## NbNaCs2Se4 (I-42m)
r²SCAN results
theoretical band gap: 2.1 eV

## ZnRh3La2 (R-3m)
HSEsol results
theoretical band gap: 0.0 eV

## TiNbWAl (Cmm2)
HSE results
DOS within ~0.4 eV of EF: 0.390 states/eV per atom

## AlPd2 (Cmc2_1), on the lattice of Au2Al
r²SCAN results
min. optical phonon freq. at Γ (imag. as negative): 49.83 cm^-1